Computed values

1. tetragonal SrCuO2, substitutional Ce impurity at the Sr site (Ce_Sr), 1 out of 8: HSE06 hybrid DFT (remark: doubtful) density of states within about 0.4 eV of the Fermi level 0.119 states/eV per atom